Calculated properties

Q: What does HISS give for NbSTe (P3m1, No. 156) (same cell size and shape as VSTe)?
A: The calculated VBM–CBM gap is 0.00 eV.